First-principles data

1. C6H17Ag2N3O5S2 (P21): r2SCAN+rVV10 mean electron effective mass 1.20 m_e
2. Ir$_{12}$RhMn$_3$ (No. 123): r²SCAN elastic constant (C11) 479 GPa, elastic constant (C12) 220 GPa, elastic constant (C13) 210 GPa, elastic constant (C33) 468 GPa, elastic constant (C44) 221 GPa, elastic constant (C66) 233 GPa
3. Bi$_2$CsBr$_7$ (No. 2): r2SCAN+rVV10 field gradient Vzz (Cs) 1.28 ×10²¹ V/m², field gradient's asymmetry (Cs) 0.84, quadrupole coupling size (Cs) 0.106 MHz, highest NQR line (Cs) 0.021 MHz
4. Ag$_2$RbF$_4$ (No. 15): r²SCAN electron mass (at 10° from the normal to the ab plane) 10 m_e, electron mass (along b) 11 m_e, electron mass (at 10° from a) 20 m_e
5. AuCoBa$_2$N (No. 123): r²SCAN volume 23.8 Å³/atom
6. Al$_3$RhCo$_2$ (No. 123): r²SCAN unscreened plasma energy of free electrons 4.13 eV, least unscreened plasma energy over polarisations 3.21 eV, lowest plasmon 20.59 eV, sunlight absorbed by an opaque piece 47 %, daylight through a 10 nm film 31 %, width of hyperbolic range 0.00 eV
7. PtDySb (No. 216): r²SCAN mean Bader charge (Dy) 1.66 e, mean Bader charge (Pt) -1.43 e, mean Bader charge (Sb) -0.23 e
8. TaO$_2$F$_5$ (No. 44): r2SCAN+rVV10 shifted to the HSE06 gap refractive index at long wavelengths 1.49, electronic permittivity 2.22, refractive index at 589 nm 1.50, birefringence at long wavelengths 0.010, birefringence at 589 nm 0.011, Abbe number 61
9. VAl$_2$MgO$_6$ (No. 1): r2SCAN+U mean spins with what they induce (V) 1 μB
10. In$_3$La$_5$Ba (No. 189): r²SCAN mean Bader basin volume (Ba) 30.1 Å³, mean Bader basin volume (La) 29.5 Å³, mean Bader basin volume (In) 43.6 Å³
11. Rh$_4$Co$_3$CaO$_{12}$ (No. 204): r2SCAN+U density 6.71 g/cm³
12. FeMgAs (No. 129): r²SCAN Neel temperature 993 K, mean field temperature 2000 K, Curie Weiss temperature 1910 K, magnon bandwidth 524 meV, fastest magnon speed 13 km/s, slowest magnon speed 7.2 km/s